crystal & symmetry & case & functional & result \\
\hline
Ca4Au & Fdd2 & - & r2SCAN & ε_2 at 0.5 eV excluding the intraband (Drude) term 62; ε_2 at 0.75 eV excluding the intraband (Drude) term 42; ε_2 at 1 eV excluding the intraband (Drude) term 27; ε_2 at 1.25 eV excluding the intraband (Drude) term 16; ε_2 at 1.5 eV excluding the intraband (Drude) term 12; ε_2 at 2 eV excluding the intraband (Drude) term 4.7 \\
Hf2TaRh5 & Pbam & - & r2SCAN & unscreened plasma frequency 2.78 eV; rms electron group velocity at E_F 3.83 ×10⁵ m/s; ρλ 26.7 ×10⁻¹⁶ Ω m²; plasma frequency along the direction where it is lowest 2.47 eV; maximum Drude plasma frequency 3.14 eV; ρλ product along the best axis 21.7 ×10⁻¹⁶ Ω m² \\
SrPd2Sn & Pnma & - & r2SCAN & formation energy -0.74 eV per atom \\
Cs2CdPdF6 & I4/mmm & - & r2SCAN & ΔE_hull 42 meV per atom; cohesion energy 3.57 eV per atom; mass per unit volume 5.34 g/cm³ \\
RuGe & Pm-3m & Ru-99 Mossbauer data & r2SCAN & δ_IS (Ru, rel. to Ru metal) -0.65 mm/s; Ru Mössbauer quadrupole coupling constant e²qQ 0.00 mm/s \\
CeFeSi-type GdTiGe & - & - & r2SCAN & elastic tensor component C11 146 GPa; elastic tensor component C12 75.4 GPa; elastic tensor component C13 43.3 GPa; elastic tensor component C33 166 GPa; elastic tensor component C44 57.8 GPa; elastic tensor component C66 89.0 GPa \\
LiBiP2O7 & P21 & - & r2SCAN & mean Bader charge on lithium atoms 0.91 e; mean Bader charge on bismuth atoms 2.15 e; mean Bader charge on phosphorus atoms 3.87 e; mean Bader charge on oxygen atoms -1.54 e \\
KLuGeSe3 & P21/m & - & r²SCAN+rVV10 & ΔE_hull 22 meV per atom; cohesion energy 4.33 eV per atom; mass per unit volume 5.15 g/cm³ \\
KLa5V2O13 & C2/m & - & r2SCAN & ratio of bulk to shear moduli (K/G) 2.56; longitudinal sound velocity 5.38 km s⁻¹; transverse elastic wave velocity v_t 2.73 km s⁻¹; mean sound velocity v_m 3.06 km s⁻¹; Debye temperature (Θ_D) 362 K; κ_min 0.96 W m⁻¹ K⁻¹ \\
Na3CoO4 & Fmm2 & - & HSE06 & maximum absolute local magnetic moment on Co (atomic-sphere integration) 2.42 μ_B; maximum absolute local magnetic moment on O (atomic-sphere integration) 0.31 μ_B \\
NiInSb & F-43m & - & r2SCAN & density of states at the Fermi energy 0.34 per eV per atom \\
LiVO2F2 & P21/m & - & r2SCAN & electron band mass 2.00 m0 \\